We ran r²SCAN on rhombohedral Fe3MnThP12 [R-3] and found that its formation energy is -0.57 eV per atom.

We ran r²SCAN on a cubic In8CuO8(331) slab [Fm-3m] and found that its work function is 3.93 eV.